Calculated properties

| crystal | space group | case | method | remark | electron affinity χ [eV] | measured |
|---|---|---|---|---|---|---|
| α-molybdenum trioxide | - | isolated sheet, 2-layer stack | HSE06@PBE | - | 6.30 | MoO3 (Pnma): electron affinity 6.4 eV |
| trigonal AlInScN3(11-20) surface | P3m1 | 6.2 Å thick | PBEsol | - | 4.14 | - |
| SnPbTe2 | - | (110)-oriented film, around 10 Å thick, {100} surface in the parent cubic setting | PBEsol | - | 3.85 | - |
| rhombohedral Sn3SSe5 | R3 | isolated sheet, 1 layer thick | r2SCAN | doubtful | 5.19 | - |
| monoclinic BiSbTe4(010) surface | C2/m | 9.2 Å thick | r2SCAN | - | 3.97 | - |
| orthorhombic InSc2N3(001) surface | Immm | 14.4 Å thick | PBEsol | - | 3.42 | - |
| alpha-quartz germanium dioxide(0001) surface | - | 9.5 Å thick | r2SCAN | - | 4.48 | - |
| trigonal Zn2BeSSe2(11-20) surface | P3m1 | 7.6 Å thick | HSE06 | - | 2.92 | - |
| 3R-MoSSe | - | isolated sheet, 3-layer stack | LDA | doubtful | 5.69 | - |
| trigonal ordered ZnSe0.5Te0.5(11-20) surface | P3m1 | 4.1 Å thick | HSE06@PBE | - | 2.66 | - |
| indium nitride | - | (11-20)-oriented film, ca. 7 Å thick, outermost indium exchanged for scandium | PBEsol | - | 2.50 | - |
| tetragonal ordered Sc0.75In0.25N(110) surface | P4/mmm | 11.4 Å thick | HSE06+D3(BJ)-ATM | - | 2.47 | - |
| tetragonal MgNaAs(100) surface | P4/nmm | 10.9 Å thick | rev-vdW-DF2 | - | 3.66 | - |
| WMoTeS3 | - | sheet | PBE | doubtful | 5.52 | - |
| orthorhombic B3NP2(100) surface | Imm2 | 7.5 Å thick | HSE06 | - | 4.31 | - |
| wurtzite cadmium sulfide(11-20) surface | - | 6.3 Å thick | PBE0@PBE | - | 3.53 | CdS (P63mc): electron affinity 4.5 eV |
| rhombohedral bismuth telluride | R-3m | isolated sheet, 2-layer stack | HSE06@PBE | - | 4.24 | Bi2Te3 (R-3m): electron affinity 5.2 eV |
| lautite (CuAsS) | - | (010)-oriented surface, 5.6 Å thick | PBEsol | - | 4.08 | - |
| tetragonal Li2ClF(110) surface | P4/mmm | 21.2 Å thick | r²SCAN+D3(BJ) | - | 0.72 | - |
| orthorhombic SnPbO2 | Pmma | isolated sheet, 1 layer thick | r²SCAN+rVV10 | - | 1.94 | - |
| tetragonal NbNO(110) surface | I41md | 5.6 Å thick | LAK | - | 4.35 | - |
| orthorhombic ordered CdS0.5Se0.5(100) surface | Pmn21 | 4.2 Å thick | LDA | - | 4.00 | - |
| alpha-tin monoxide | - | isolated sheet, 2-layer stack | PBE+D3 | - | 3.28 | SnO (P4/nmm): electron affinity 3.8 eV (printed film about 4 nm thick, UPS) |
| phenacite-type germanium nitride(0001) surface | - | 6.2 Å thick | PBE | - | 4.98 | - |